Simulation summary

r2SCAN+D3(BJ) predicts that CdI2-type HfSe2 (uniaxially strained by -1.5% along [0001]) has a mean atomic volume of 24.8 Å³/atom.